When Co2AlGaGe2 (space group Pmc21) (1 + 1 superlattice) is calculated with r²SCAN, the ρ is 6.989 g/cm^3, the mean nearest-neighbour distance is 2.372 Å, the unit-cell parameter a is 3.948 Å, the lattice constant b is 5.589 Å, the unit-cell parameter c is 7.750 Å and the average distance from Ga to its 10 nearest neighbors is 2.652 Å. We ran r²SCAN on Sr2Ni2Cu2SiGe (space group P3m1, #156) (superlattice period 2 + 2) and found that its ρ is 5.601 g/cm^3, its mean nearest-neighbour distance is 2.541 Å, its unit-cell parameter a is 4.106 Å, its unit-cell parameter c is 21.13 Å, its average distance from Si to its 6 nearest neighbors is 2.399 Å and its average distance from Ge to its 6 nearest neighbors is 2.406 Å. When Pt5Cd (space group Cmmm, #65) is calculated with r²SCAN, the ρ is 18.99 g/cm^3, the mean nearest-neighbour distance is 2.784 Å, the unit-cell parameter a is 4.015 Å, the lattice constant b is 12.04 Å, the unit-cell parameter c is 3.936 Å and the average distance from Cd to its 12 nearest neighbors is 2.829 Å. When Fe2CoGa (space group F-43m, #216) is calculated with r²SCAN, the ρ is 8.509 g/cm^3, the mean nearest-neighbour distance is 2.479 Å, the unit-cell parameter a is 5.725 Å and the average distance from Fe to its 8 nearest neighbors is 2.479 Å. When Y2SnGe (space group C2/m, #12) (superlattice period 2 + 2) is calculated with r²SCAN, the ρ is 6.097 g/cm^3, the mean nearest-neighbour distance is 2.907 Å, the unit-cell parameter a is 11.10 Å, the lattice constant b is 4.372 Å, the unit-cell parameter c is 8.288 Å and the cell angle beta (conventional cell) is 90.48 degrees. We ran r²SCAN on Ba3Sr3Sn2O2 (space group R-3m, #166) (superlattice period 1 + 1) and found that its ρ is 5.230 g/cm^3, its mean nearest-neighbour distance is 2.860 Å, its unit-cell parameter a is 7.500 Å, its unit-cell parameter c is 18.46 Å and its average distance from Sr to its 2 nearest neighbors is 2.573 Å. When Ti2Pd2SiGe (space group Pmc21, #26) (superlattice period 4 + 4) is calculated with r²SCAN, the ρ is 7.510 g/cm^3, the mean nearest-neighbour distance is 2.497 Å, the unit-cell parameter a is 3.802 Å, the lattice constant b is 14.95 Å, the unit-cell parameter c is 6.368 Å and the average distance from Si to its 9 nearest neighbors is 2.581 Å. When HgCu2SbSe2S2 (space group Fmm2, #42) (superlattice period 1 + 1) is calculated with r²SCAN, the ρ is 5.892 g/cm^3, the mean nearest-neighbour distance is 2.399 Å, the unit-cell parameter a is 8.038 Å, the lattice constant b is 8.257 Å, the unit-cell parameter c is 11.40 Å and the average distance from S to its 4 nearest neighbors is 2.438 Å. We ran r²SCAN on Zr2TaVN2 (space group P4mm, #99) and found that its ρ is 8.999 g/cm^3, its mean nearest-neighbour distance is 2.130 Å, its unit-cell parameter a is 3.287 Å, its unit-cell parameter c is 7.554 Å and its average distance from Zr to its 5 nearest neighbors is 2.309 Å. When TaTiMn4B2 (space group Amm2, #38) (superlattice period 1 + 1) is calculated with GGA-PBEsol, the ρ is 9.276 g/cm^3, the mean nearest-neighbour distance is 2.157 Å, the unit-cell parameter a is 6.598 Å, the lattice constant b is 2.924 Å, the unit-cell parameter c is 8.725 Å and the average distance from Ta to its 15 nearest neighbors is 2.671 Å. When Au4In4SnBi (space group P3m1) (1 + 1 superlattice) is calculated with r²SCAN, the ρ is 10.49 g/cm^3, the mean nearest-neighbour distance is 2.831 Å, the unit-cell parameter a is 4.469 Å, the unit-cell parameter c is 14.42 Å, the average distance from Sn to its 11 nearest neighbors is 3.228 Å and the average distance from Bi to its 11 nearest neighbors is 3.349 Å. When CrFeIr6 (space group Pmma, #51) (superlattice period 2 + 2) is calculated with GGA-PBEsol (remark: not the ground state), the ρ is 19.44 g/cm^3, the mean nearest-neighbour distance is 2.647 Å, the unit-cell parameter a is 5.340 Å, the lattice constant b is 3.776 Å, the unit-cell parameter c is 10.69 Å and the average distance from Cr to its 12 nearest neighbors is 2.664 Å. We ran r²SCAN on MgMnSe2 (space group P4/mmm, #123) (superlattice period 3 + 3) (remark: not the ground state) and found that its ρ is 4.818 g/cm^3, its mean nearest-neighbour distance is 2.730 Å, its unit-cell parameter a is 3.866 Å, its unit-cell parameter c is 16.41 Å, its average distance from Mg to its 6 nearest neighbors is 2.735 Å and its average distance from Mn to its 6 nearest neighbors is 2.733 Å. When Co2Cu3Pd3 (space group Pmmm) (1 + 1 superlattice) is calculated with r²SCAN, the ρ is 10.05 g/cm^3, the mean nearest-neighbour distance is 2.567 Å, the unit-cell parameter a is 3.504 Å, the lattice constant b is 3.830 Å, the unit-cell parameter c is 7.727 Å and the average distance from Cu to its 12 nearest neighbors is 2.630 Å. We ran HSE on Ba2Sr2AgAuO4F2 (space group C2/m, #12) (superlattice period 4 + 4) and found that its ρ is 5.601 g/cm^3, its mean nearest-neighbour distance is 2.265 Å, its unit-cell parameter a is 17.90 Å, its lattice constant b is 4.045 Å, its unit-cell parameter c is 14.14 Å and its cell angle beta (conventional cell) is 97.14 degrees. When CdHgSn2Se2 (space group Pmma, #51) (superlattice period 2 + 2) is calculated with r²SCAN, the ρ is 7.280 g/cm^3, the mean nearest-neighbour distance is 2.844 Å, the unit-cell parameter a is 5.949 Å, the lattice constant b is 12.05 Å, the unit-cell parameter c is 9.014 Å and the average distance from Hg to its 8 nearest neighbors is 3.234 Å. We ran r²SCAN on Ni2GaSnAl (space group P2/m, #10) (superlattice period 1 + 1) and found that its ρ is 7.413 g/cm^3, its mean nearest-neighbour distance is 2.463 Å, its unit-cell parameter a is 5.008 Å, its lattice constant b is 4.145 Å, its unit-cell parameter c is 7.182 Å and its cell angle beta (conventional cell) is 90.41 degrees. When silver dicyanamide (AgC2N3) (space group Cmcm, #63) is calculated with HSE06+D3, the ρ is 3.116 g/cm^3, the mean nearest-neighbour distance is 1.329 Å, the unit-cell parameter c is 16.13 Å and the average distance from Ag to its 2 nearest neighbors is 2.038 Å. When Sc6AsPS4 (space group Pmmm, #47) (superlattice period 1 + 1) is calculated with r²SCAN, the ρ is 3.778 g/cm^3, the mean nearest-neighbour distance is 2.626 Å, the unit-cell parameter a is 3.739 Å, the lattice constant b is 5.276 Å, the unit-cell parameter c is 11.23 Å and the average distance from As to its 6 nearest neighbors is 2.652 Å. When Sn2Cd2SeSTe2 (space group Pm, #6) is calculated with r²SCAN+rVV10, the ρ is 6.292 g/cm^3, the mean nearest-neighbour distance is 2.799 Å, the unit-cell parameter a is 4.344 Å, the lattice constant b is 4.255 Å, the unit-cell parameter c is 11.83 Å and the cell angle beta (conventional cell) is 90.02 degrees. When Ta3Nb3GaPt (space group R-3, #148) (superlattice period 2 + 2) is calculated with r²SCAN, the ρ is 13.08 g/cm^3, the mean nearest-neighbour distance is 2.634 Å, the unit-cell parameter a is 7.306 Å, the unit-cell parameter c is 17.90 Å, the average distance from Nb to its 14 nearest neighbors is 3.003 Å and the average distance from Ta to its 14 nearest neighbors is 3.001 Å. We ran GGA-PBEsol on Rb2Zn2AsP (space group P-3m1, #164) (superlattice period 2 + 2) and found that its ρ is 4.232 g/cm^3, its mean nearest-neighbour distance is 2.790 Å, its unit-cell parameter a is 4.143 Å, its unit-cell parameter c is 21.52 Å, its average distance from P to its 3 nearest neighbors is 2.392 Å and its average distance from As to its 3 nearest neighbors is 2.392 Å. We ran r²SCAN on CdHgSe2 (space group P-4m2) (3 + 3 superlattice) and found that its ρ is 6.673 g/cm^3, its mean nearest-neighbour distance is 2.667 Å, its unit-cell parameter a is 4.364 Å, its unit-cell parameter c is 18.46 Å, its average distance from Cd to its 4 nearest neighbors is 2.660 Å and its average distance from Hg to its 4 nearest neighbors is 2.679 Å. When VIrNiSi3 (space group R3m, #160) is calculated with HSE, the ρ is 7.545 g/cm^3, the mean nearest-neighbour distance is 2.355 Å, the unit-cell parameter a is 3.873 Å, the unit-cell parameter c is 19.63 Å and the average distance from Ir to its 8 nearest neighbors is 2.441 Å. When PdCd2Cu2Au2 (space group Pm, #6) (superlattice period 2 + 2) is calculated with r²SCAN, the ρ is 11.75 g/cm^3, the mean nearest-neighbour distance is 2.633 Å, the unit-cell parameter a is 7.858 Å, the lattice constant b is 3.890 Å, the unit-cell parameter c is 7.880 Å and the cell angle beta (conventional cell) is 90.47 degrees. When Co2SiGe (space group Pm, #6) (superlattice period 4 + 4) is calculated with r²SCAN, the ρ is 7.413 g/cm^3, the mean nearest-neighbour distance is 2.320 Å, the unit-cell parameter a is 4.845 Å, the lattice constant b is 3.670 Å, the unit-cell parameter c is 11.21 Å and the cell angle beta (conventional cell) is 100.6 degrees. When SiGeS4 (space group P-3m1, #164) (superlattice period 2 + 2) is calculated with HSE06+D3, the ρ is 3.311 g/cm^3, the mean nearest-neighbour distance is 2.338 Å, the unit-cell parameter a is 3.323 Å, the unit-cell parameter c is 24.01 Å, the average distance from Si to its 6 nearest neighbors is 2.310 Å and the average distance from Ge to its 6 nearest neighbors is 2.367 Å. When Cs2LuScTe4 (space group R-3m, #166) (superlattice period 2 + 2) is calculated with HSE, the ρ is 5.546 g/cm^3, the mean nearest-neighbour distance is 3.211 Å, the unit-cell parameter a is 4.415 Å, the unit-cell parameter c is 106.0 Å, the average distance from Lu to its 6 nearest neighbors is 3.054 Å and the average distance from Sc to its 6 nearest neighbors is 2.988 Å. When MnRuAs2P2 (space group P2, #3) (superlattice period 2 + 2) is calculated with r²SCAN, the ρ is 6.455 g/cm^3, the mean nearest-neighbour distance is 2.344 Å, the unit-cell parameter a is 5.186 Å, the lattice constant b is 6.046 Å, the unit-cell parameter c is 6.035 Å and the cell angle beta (conventional cell) is 90.57 degrees. We ran HSE on NbIrSi (space group F-43m) and found that its ρ is 10.17 g/cm^3, its mean nearest-neighbour distance is 2.552 Å, its unit-cell parameter a is 5.893 Å and its average distance from Ir to its 8 nearest neighbors is 2.552 Å. We ran HSE on HfTiFe3As2 (space group R3m, #160) (superlattice period 2 + 2) and found that its ρ is 9.705 g/cm^3, its mean nearest-neighbour distance is 2.432 Å, its unit-cell parameter a is 4.037 Å, its unit-cell parameter c is 39.54 Å, its average distance from Ti to its 11 nearest neighbors is 2.619 Å and its average distance from Hf to its 11 nearest neighbors is 2.675 Å. We ran GGA-PBEsol on Mn2Fe4SnSi (space group P4/nmm) (2 + 2 superlattice) and found that its ρ is 8.586 g/cm^3, its mean nearest-neighbour distance is 2.431 Å, its unit-cell parameter a is 3.962 Å, its unit-cell parameter c is 11.83 Å, its average distance from Si to its 8 nearest neighbors is 2.386 Å and its average distance from Sn to its 8 nearest neighbors is 2.564 Å.